Simulation summary

We ran PBEsol on AlIn₂P₃ (P3m1, trigonal) (biaxially strained by +2% in the (11-20) plane) and found that its calculated electronic band gap is 0.65 eV.